Task: estimate the r2SCAN result for the (001) HgAuS surface (C2/m) (19.4 Å film).
Answer: work function 4.9 eV

Task: estimate the r2SCAN result for a (001) thin film of Mo2V6Nb (about 9 Å thick (on the ordered crystal's own axes), with Ti for the outermost V).
Answer: work function 3.3 eV

Task: estimate the r2SCAN result for Y5ScRh3Pd3 (Imm2).
Answer: transverse speed of sound in a polycrystal 2.154 km/s and elastic Debye temperature 265.3 K

Task: estimate the PET-OMat-S+D3(BJ) (machine-learned potential) result for W3S5Te (Cm).
Answer: volume 19 Å³ per atom

Task: estimate the PET-OMat-S (machine-learned potential) result for Sn2Si4CGe5 (R3).
Answer: shear modulus (Hill average) 41.16 GPa, Young's modulus (Hill average) 102.8 GPa, elastic constant C11 119.9 GPa, elastic constant C12 40.37 GPa, elastic constant C13 36.64 GPa and elastic constant C33 148.8 GPa

Task: estimate the MS1 result for Ta3Hf2Sb4 (Cm) (remark: doubtful: it includes the strain energy of another functional's geometry).
Answer: energy of formation -0.3 eV per atom

Task: estimate the HSE06 result for a (100) film of K2CdGeSe4 (about 8 Å thick (on the ordered crystal's own axes), with Te for the outermost Se).
Answer: ionization potential 5.7 eV

Task: estimate the HSE06 result for the C_O defect (6-fold site) in Ta2SrBa3O9 (P-3m1) (3.7% C).
Answer: lattice constant a 5.973 Å, lattice constant c 7.586 Å, mean distance from the doped site to its 2 nearest neighbours 2.296 Å and change in volume per atom 0.873 %